PdSe6WZr in No. 8
functional: rVV10
density of electronic states g(E) within roughly 0.2 eV on either side of the Fermi level: 0.259 states/eV per atom
G_H: 17.33 GPa
VRH Young's modulus: 45.69 GPa
VRH Poisson's ratio: 0.319

Co2GeMn2Si(11-20) surface in No. 187, 6.0-Å-thick slab
functional: DFT-r2SCAN
magnetic moment per atom: 1.45 μB/atom